{"compound": "monoclinic Ba2LiMgAu4Zn4", "space_group": "C2/m", "method": "GGA-PBEsol", "density of electronic states g(E) within roughly 0.4 eV on either side of the Fermi level [states/eV per atom]": 0.443, "Hill shear modulus [GPa]": 21.00, "E_Hill [GPa]": 56.36, "VRH Poisson's ratio": 0.342, "longitudinal sound velocity v_l (polycrystalline) [km/s]": 3.173, "transverse acoustic velocity v_T in polycrystalline form [km/s]": 1.554}
{"compound": "TaWPd6", "space_group": "Cmmm", "method": "MS2", "density of electronic states g(E) within roughly 0.4 eV on either side of the Fermi level [states/eV per atom]": 0.496}
{"compound": "Rh2SnPb3", "space_group": "Pn-3m", "method": "GGA-PBEsol", "remark": "doubtful", "density of electronic states g(E) within roughly 0.4 eV on either side of the Fermi level [states/eV per atom]": 0.510, "mixing enthalpy with respect to Fm-3m RhSn2 and Fm-3m RhPb2 [meV/atom]": 20.31}
{"compound": "orthorhombic Al2Ge2Se3S", "space_group": "Fmm2", "method": "HISS", "density of electronic states g(E) within roughly 0.4 eV on either side of the Fermi level [states/eV per atom]": 0.191}
{"compound": "tetragonal SnGe7", "space_group": "I-42m", "method": "vdW-DF3-opt2", "density of electronic states g(E) within roughly 0.4 eV on either side of the Fermi level [states/eV per atom]": 0.447}
{"compound": "Ta4Au", "space_group": "I4/m", "method": "r²SCAN+SOC", "density of electronic states g(E) within roughly 0.4 eV on either side of the Fermi level [states/eV per atom]": 0.828}
{"compound": "NbMoSi4C6", "space_group": "P3m1", "method": "r2SCAN meta-GGA", "density of electronic states g(E) within roughly 0.4 eV on either side of the Fermi level [states/eV per atom]": 0.298, "spin polarisation of the electronic states near the Fermi level [%]": -1.59, "maximum site-projected spin moment [Bohr magnetons]": 0.239}
{"compound": "tetragonal Nb8CuAg3", "space_group": "I4mm", "method": "DFT-LDA", "density of electronic states g(E) within roughly 0.4 eV on either side of the Fermi level [states/eV per atom]": 0.846}
{"compound": "cubic MnIn4", "space_group": "Im-3m", "method": "HSE06 hybrid DFT", "density of electronic states g(E) within roughly 0.4 eV on either side of the Fermi level [states/eV per atom]": 0.429, "highest zone-center phonon frequency of the computed cell [cm⁻¹]": 239.2, "maximum site-projected spin moment [Bohr magnetons]": 4.009}
{"compound": "monoclinic Ga3AlSb2PN", "space_group": "Pm", "method": "r2SCAN meta-GGA", "density of electronic states g(E) within roughly 0.4 eV on either side of the Fermi level [states/eV per atom]": 0.093, "highest zone-center phonon frequency of the computed cell [cm⁻¹]": 512.3, "mixing enthalpy with respect to Pmm2 Ga3AlSb3N and Pmm2 Ga3AlP3N [meV/atom]": 14.19}
{"compound": "hexagonal TiNiGa", "space_group": "P-62m", "method": "r2SCAN meta-GGA", "density of electronic states g(E) within roughly 0.4 eV on either side of the Fermi level [states/eV per atom]": 0.573}
{"compound": "Zr5GeTa2C2", "space_group": "I4/mmm", "method": "HISS", "density of electronic states g(E) within roughly 0.4 eV on either side of the Fermi level [states/eV per atom]": 0.505}
{"compound": "orthorhombic WS3", "space_group": "Imma", "method": "GFN1-xTB (tight binding)", "density of electronic states g(E) within roughly 0.4 eV on either side of the Fermi level [states/eV per atom]": 0.490, "highest zone-center phonon frequency of the computed cell [cm⁻¹]": 466.4}
{"compound": "tetragonal YLuZnIn", "space_group": "I-4m2", "method": "r2SCAN meta-GGA", "density of electronic states g(E) within roughly 0.4 eV on either side of the Fermi level [states/eV per atom]": 0.584, "highest zone-center phonon frequency of the computed cell [cm⁻¹]": 184.8, "mixing enthalpy with respect to Fm-3m Y2ZnIn and Fm-3m Lu2ZnIn [meV/atom]": 3.683}
{"compound": "tetragonal MoVC", "space_group": "I-42d", "system": "fixed TiVC cell", "method": "mBEEF", "density of electronic states g(E) within roughly 0.4 eV on either side of the Fermi level [states/eV per atom]": 0.715}
{"compound": "monoclinic MgScPt", "space_group": "P21/m", "method": "r²SCAN+SOC", "density of electronic states g(E) within roughly 0.4 eV on either side of the Fermi level [states/eV per atom]": 0.537}
{"compound": "Ca2CdCuGa6", "space_group": "C222", "method": "SCAN", "density of electronic states g(E) within roughly 0.4 eV on either side of the Fermi level [states/eV per atom]": 0.272}
{"compound": "tetragonal Mg2NbPd3", "space_group": "P4/mmm", "method": "GGA-PBEsol", "density of electronic states g(E) within roughly 0.4 eV on either side of the Fermi level [states/eV per atom]": 0.445}
{"compound": "orthorhombic BaLaAu4", "space_group": "Cmmm", "method": "r²SCAN+D3(BJ)-ATM", "density of electronic states g(E) within roughly 0.4 eV on either side of the Fermi level [states/eV per atom]": 0.562}
{"compound": "tetragonal V3Pd2", "space_group": "I4/mmm", "method": "PBEsol+SOC", "density of electronic states g(E) within roughly 0.4 eV on either side of the Fermi level [states/eV per atom]": 0.911}
{"compound": "monoclinic Sc2NO", "space_group": "C2/m", "method": "SCAN", "density of electronic states g(E) within roughly 0.4 eV on either side of the Fermi level [states/eV per atom]": 0.270}
{"compound": "monoclinic Bi2Rh", "space_group": "C2/m", "method": "GGA-PBEsol", "remark": "doubtful", "density of electronic states g(E) within roughly 0.4 eV on either side of the Fermi level [states/eV per atom]": 0.733}
{"compound": "AlB2-type TiB2", "method": "N12", "density of electronic states g(E) within roughly 0.4 eV on either side of the Fermi level [states/eV per atom]": 0.144, "unscreened plasma energy averaged over polarisation directions [eV]": 3.497, "ω_p (basal plane) [eV]": 3.601, "ρ × λ (directional average) [10⁻¹⁶ Ω m²]": 23.09, "(ρλ)_ab [10⁻¹⁶ Ω m²]": 21.29, "ρλ product along [001] [10⁻¹⁶ Ω m²]": 27.79}
{"compound": "Ta3W2Rh", "space_group": "P4/mmm", "method": "GGA-PBEsol", "density of electronic states g(E) within roughly 0.4 eV on either side of the Fermi level [states/eV per atom]": 0.674, "highest zone-center phonon frequency of the computed cell [cm⁻¹]": 202.5}
{"compound": "Ge2SiC", "space_group": "R3m", "method": "r2SCAN meta-GGA", "density of electronic states g(E) within roughly 0.4 eV on either side of the Fermi level [states/eV per atom]": 0.092}
{"compound": "tetragonal Sc6Ru2LiAg3", "space_group": "I4mm", "method": "r²SCAN+rVV10", "density of electronic states g(E) within roughly 0.4 eV on either side of the Fermi level [states/eV per atom]": 0.668, "mixing enthalpy with respect to P4/mmm Sc3RuAg2 and P4/mmm Sc3RuLi2 [meV/atom]": -14.86}
{"compound": "monoclinic Sc3RuPt2", "space_group": "C2/m", "method": "HISS", "remark": "doubtful: the cells may differ in a second way, such as a distortion that only some of them made, so their differences needn't come from the stated change", "density of electronic states g(E) within roughly 0.4 eV on either side of the Fermi level [states/eV per atom]": 0.260}
{"compound": "orthorhombic Ti3CoIr2Al6", "space_group": "Cmmm", "system": "under 15 GPa pressure", "method": "OFR2", "density of electronic states g(E) within roughly 0.4 eV on either side of the Fermi level [states/eV per atom]": 0.595}
{"compound": "monoclinic Sn2S3", "space_group": "C2/m", "method": "optPBE-vdW", "density of electronic states g(E) within roughly 0.4 eV on either side of the Fermi level [states/eV per atom]": 0.448}
{"compound": "hexagonal Ba3SrGa4Si4", "space_group": "P-6m2", "method": "r²SCAN+rVV10", "density of electronic states g(E) within roughly 0.4 eV on either side of the Fermi level [states/eV per atom]": 0.401}
{"compound": "CaCdCu4O6", "space_group": "Pmm2", "system": "+3% biaxial strain in the (100) plane, other dimensions held", "method": "PBEsol+D3(BJ)", "density of electronic states g(E) within roughly 0.4 eV on either side of the Fermi level [states/eV per atom]": 0.307}
{"compound": "rhombohedral Ga7P3Bi2Sb2", "space_group": "R3m", "system": "fixed In7P3Bi2Sb2 cell", "method": "GGA-PBEsol", "density of electronic states g(E) within roughly 0.4 eV on either side of the Fermi level [states/eV per atom]": 0.176}